At the GGA-PBEsol level, Sc3ZnGa3Ge2 [P-62m] shows a ρ(300 K) of 47.2 μΩ cm.
At the optB88-vdW level, Sn2Cd3Se2Te3 [R3m] (remark: doubtful: it includes the strain energy of another functional's geometry) shows an E_f of -0.36 eV per atom.
According to optPBE-vdW, InGa₃AlAs₅ [R3m] has a theoretical energy gap of 0.00 eV.
At the r2SCAN+SOC level, Cs₂K₂BeBi₂ [R3m] shows a reciprocal of the direction-averaged inverse hole effective mass of 1.640 mₑ and a formation energy referenced to the R3̄m phases of Cs₄BeBi₂ and K₄BeBi₂ of 20.02 meV/atom.
According to GW (G₀W₀@r2SCAN), Ag2GeTe2S [Cmc21] has a theoretical energy gap of 0.63 eV.
According to HSE06 hybrid DFT, Al₃GaP₂As₂ [Amm2] (-0.8% uniaxial deformation along [100]) has a theoretical energy gap of 1.87 eV.
At the AM05 level, MgAl₂TiO₆ [R3] (-1.2% uniaxial deformation along [0001]) shows a theoretical energy gap of 3.51 eV.
At the HSE06 hybrid DFT level, Mo₆RuAg [Pm3̄] shows a mean atomic volume of 15.4 Å³ per atom.
At the MACE-MPA-0 (machine-learned potential) level, Ga₂AsSb [P3m1] (+1.2% uniaxial deformation along [112̄0]) (remark: without LO-TO splitting) shows a highest Γ-point phonon frequency of 232 cm⁻¹.
According to PBEsol+D3(BJ), BeHg₃Te₄ [P4̄m2] has an elastic stiffness coefficient c44 of 22.83 GPa, a νH of 0.354, a polycrystalline longitudinal sound velocity of 3.056 km s⁻¹, a transverse elastic wave velocity in the polycrystal of 1.452 km s⁻¹ and an elastic Debye temperature θD of 156.6 K.
According to r2SCAN meta-GGA, GeV₂C₂Sn [P3m1] (keeping the GeSi₂C₂Sn lattice) (remark: doubtful: the cells may be in different spin or electronic states, so their differences needn't come from the stated change) has a minimum optical phonon frequency ω_min at the Γ point (imaginary modes negative) of 57.96 cm⁻¹.
At the GGA-PBEsol level, Li₂HgSiSe₄ [I4̄2m] shows an elastic stiffness coefficient c33 of 43.90 GPa, an elastic stiffness coefficient c44 of 13.86 GPa, a νH of 0.333, a polycrystalline longitudinal sound velocity of 3.380 km s⁻¹, a transverse elastic wave velocity in the polycrystal of 1.691 km s⁻¹ and an elastic Debye temperature θD of 197.2 K.